Ba5Al6 (P-6m2), neutral Al_Ba defect (14-fold site), 33-atom cell by HSE06 hybrid DFT => average DOS within approximately ±0.4 eV of the Fermi level 0.578 states/eV per atom